Compound; Space group; Method; Energy of formation [eV per atom]
Ba3Bi2ZrO9; P3c1; r²SCAN; -2.5